DFT results

rock-salt ScBi [Fm-3m] | r2SCAN | formation energy per atom -0.84 eV per atom